Calculated properties

1. trigonal Li2TiF6 (P-31m, trigonal), neutral Li-site vacancy (VLi), supercell of 27 atoms: r2SCAN mean outward shift of the defect site's first shell of neighbours 0.067 Å, largest shift of a host atom 0.127 Å